Q: What does HSE06-D3(BJ)//r²SCAN+rVV10 give for the reaction Hf* + F* + HI(g) → HfI* + HF(g) at a top Hf atom (originally bonded to already come out onto the surface, 6.3 Å from its site, and has 6 F) on fluorinated (-111) surface of monoclinic HfO2 with 18.3 F atoms per nm² (in a rebuilt form of the surface, 1.31 nm² cell) (remark: not checked against measurements; the surface has many rebuilt forms, and lower ones may exist; the surface is metastable, as it has a lower form)?
A: The reaction energy of the ligand's uptake is 0.24 eV.

Q: What does r²SCAN+rVV10 give for the reaction AlCl2* + F* + SiCl4(g) → AlCl3* + SiFCl3(g) at a top Al atom (originally bonded to 3 F and 3 O) on fluorinated α-Al2O3(0001) with 10.2 F/nm² (in a rebuilt form of the surface, 1.37 nm² cell) (remark: not checked against measurements; a state may be metastable; the starting site has a lower form; the surface has many rebuilt forms, and lower ones may exist)?
A: The reaction energy of the ligand's uptake is 0.08 eV.

Q: What does HSE06-D3(BJ)//r²SCAN+rVV10 give for the reaction Al* + F* + Ga(NMe2)3(g) → Al(NMe2)* + GaF(NMe2)2(g) at a top Al atom (originally bonded to 5 F) on amorphous AlF3 (1.39 nm² cell) (remark: not checked against measurements; one site of one small amorphous model)?
A: The reaction energy of the ligand's uptake is 0.20 eV.

Task: estimate the ωB97M-V//r²SCAN+rVV10 result for the reaction Zr(Me2amd)* + F* + H(Me2amd)(g) → Zr(Me2amd)2* + HF(g) (Me2amd = N,N'-dimethylacetamidinate) at a top Zr atom (originally bonded to 6 F) on β-ZrF4 (100) surface (1.54 nm² cell) (remark: not checked against measurements; a state may be metastable).
Answer: reaction energy of the ligand's uptake 0.26 eV

Q: What does HSE06-D3(BJ)//r²SCAN+rVV10 give for the reaction Zr(NMe2)3* + F* + HNMe2(g) → Zr(NMe2)4* + HF(g) at a top Zr atom (originally bonded to already come out onto the surface, 6.4 Å from its site, and has 6 F) on fluorinated (-111) surface of monoclinic ZrO2 with 18.0 F atoms per nm² (in a rebuilt form of the surface, 1.33 nm² cell) (remark: not checked against measurements; a state may be metastable; includes a rearrangement of the surface; the surface has many rebuilt forms, and lower ones may exist; the surface is metastable, as it has a lower form)?
A: The reaction energy of the ligand's uptake is 0.79 eV.

Task: estimate the HSE06-D3(BJ)//r²SCAN+rVV10 result for the reaction Ga* + CH3SH(g) → Ga(SCH3)* + H* (on O) at a top Ga atom (originally bonded to 3 O) on bare (010) surface of β-Ga2O3 (1.37 nm² cell) (remark: not checked against measurements; the surface is metastable, as it has a lower form).
Answer: reaction energy of the ligand's uptake -3.41 eV

Q: What does RPBE//r²SCAN+rVV10 give for the reaction InCl3(CH3CN)* + CH3CN(g) → InCl3(CH3CN)2* at a top In atom (originally bonded to 5 O) on adsorbate-free In2O3(111) (bixbyite) (1.78 nm² cell) (remark: not checked against measurements; a state may be metastable)?
A: The reaction energy of the ligand's uptake is -0.15 eV.